First-principles data

monoclinic hafnium oxide, Ni at the Hf position, charge -1, spin 1/2, about C1 symmetry, nucleus: Ni with 6 O at 1.86 to 2.22 Å, part of the defect and with the most spin by r2SCAN on HSE06 geometries (remark: transition-metal guests' couplings missed their lab check; the ground state is unsure; much of the isotropic part may be the PAW potential's error; the orbital term is left out, and may be large) → ⁶¹Ni isotropic hyperfine coupling constant a_iso 42.7 MHz
4H-SiC [P63mc], Ni on Si's site, 4H polytype, charge +1, spin 1/2, on the hexagonal site of Si, about Cs symmetry, nucleus: Ni with 4 C at 1.92 to 1.94 Å, part of the defect and with the most spin by DD-PBE0 on HSE06 geometries (remark: transition-metal guests' couplings missed their lab check; much of the isotropic part may be the PAW potential's error; the orbital term is left out, and may be large) → ⁶¹Ni isotropic hyperfine coupling constant a_iso 30.4 MHz
beta-gallium oxide [C2/m], Ni at the Ga position, charge 0, spin 1/2, on the Ga site with 6 O at a mean 2.00 Å, about C1 symmetry, nucleus: Ni with 6 O at 1.89 to 2.12 Å, part of the defect and with the most spin by r2SCAN on HSE06 geometries (remark: transition-metal guests' couplings missed their lab check; much of the isotropic part may be the PAW potential's error; the orbital term is left out, and may be large) → ⁶¹Ni isotropic hyperfine coupling constant a_iso 50.8 MHz